Simulation summary

r²SCAN+rVV10 gives C$_{16}$H$_{12}$AgClN$_2$O$_4$S [No. 2] a N 2p orbital occupancy per atom of 3.6, a N 2p-band center vs. VBM (occupied states) of -4.11 eV, a H 1s orbital occupancy per atom of 0.7, a H 1s-band center vs. VBM (occupied states) of -5.70 eV, a S 3p orbital occupancy per atom of 3.9 and a S 3p-band center vs. VBM (occupied states) of -2.83 eV.
r2SCAN meta-GGA gives YScGe$_2$ [No. 26] a minimum Ge–Ge interatomic distance of 2.61 Å, a shortest Y–Ge distance of 2.85 Å and a shortest Sc–Ge distance of 2.88 Å.
r²SCAN+rVV10 predicts that ordered Ba$_{1.5}$Sr$_{0.5}$Ni [No. 12] has a resistivity × MFP, worst axis of 88.2 ×10⁻¹⁶ Ω m² and a current spin polarization of 5 %.
r2SCAN meta-GGA predicts that Heusler ErCu₂In has an imaginary dielectric function ε$_2$ (interband only) at 0.5 eV of 17, an imaginary dielectric function ε$_2$ (interband only) at 0.75 eV of 15, an imaginary dielectric function ε$_2$ (interband only) at 1 eV of 26, an imaginary dielectric function ε$_2$ (interband only) at 1.25 eV of 24, an imaginary dielectric function ε$_2$ (interband only) at 1.5 eV of 20 and an imaginary dielectric function ε$_2$ (interband only) at 2 eV of 16.